Calculated properties

ordered Al₀.₅Ga₀.₅N (P3m1, No. 156), P3m1-ordered, unlike-pair fraction 12%; PET-MAD-S 1.6+D3(BJ) (machine-learned potential); energy difference ΔE with respect to the P3m1 arrangement having 25% dissimilar-atom pairs 0.267 meV atom⁻¹
Cd5Hg3S8 (P3m1), P3m1 order with 38% unlike pairs; TPSSh (remark: doubtful: it includes the strain energy of another functional's geometry); energy difference ΔE with respect to the P3m1 arrangement having 25% dissimilar-atom pairs 0.321 meV atom⁻¹